When tetragonal Au1 In1 Nb6 in P4/mmm is calculated with r2SCAN meta-GGA, the magnetic moment is 0.0 μB per atom. When cubic Cr1 Ga4 in Im3̄m is calculated with r2SCAN meta-GGA, the magnetic moment is 0.0 μB per atom. When rhombohedral O6 Sr3 W1 in R3̄ is calculated with r2SCAN meta-GGA, the magnetic moment is 0.0 μB per atom. We ran HSE06+D3 on AgZnInTe3 in C2221 and found that its magnetic moment is 0.0 μB per atom. When tetragonal B2 Co2 Pu1 in I4/mmm is calculated with DFT (PBEsol), the magnetic moment is 1.0 μB per atom. We ran r2SCAN+rVV10 on monoclinic Li1 P2 Se6 V1 in C2 (remark: the magnetic order is undecided) and found that its magnetic moment is 0.2 μB per atom. When hexagonal Ga1 Nd1 Zn1 in P6₃mc is calculated with r2SCAN meta-GGA (remark: 4f moments left out), the magnetic moment is 0.0 μB per atom. We ran r2SCAN+rVV10 on rhombohedral Dy1 K1 Se2 in R3̄m (remark: 4f moments left out) and found that its magnetic moment is 0.0 μB per atom. When LiNi3Si in Cmcm is calculated with r2SCAN meta-GGA, the magnetic moment is 0.0 μB per atom. When rhombohedral Ni3 O6 Te1 in R3 is calculated with r2SCAN+U, the magnetic moment is 0.0 μB per atom. When HfPt5Al in P4/mmm is calculated with r2SCAN meta-GGA, the magnetic moment is 0.0 μB per atom. We ran r2SCAN meta-GGA on hexagonal As1 Co1 Ni1 in P6̄2m and found that its magnetic moment is 0.0 μB per atom. When Ta4SeS in P4/nmm is calculated with rev-vdW-DF2, the magnetic moment is 0.0 μB per atom. When monoclinic As1 Cd2 Ge2 P3 in C2 is calculated with HSE06 hybrid DFT, the magnetic moment is 0.0 μB per atom. We ran r2SCAN+rVV10 on orthorhombic Ba1 Ho2 Te4 in Pnma (remark: 4f moments left out) and found that its magnetic moment is 0.0 μB per atom. When LaAlTeO6 in P-31c is calculated with HSE06 hybrid DFT, the magnetic moment is 0.0 μB per atom.